DFT results

formula, symmetry, case, functional, remark, result
Zr4Mo4SiGe3, Pm, -, HISS, -, volume 17.0 Å³/atom
monoclinic strontium iron copper oxide Sr₂FeCuO₄, C2/m, at 3 GPa, r2SCAN+rVV10, "doubtful: the k-points may have missed a band edge, or a crossing of bands", calculated smallest direct gap 1.300 eV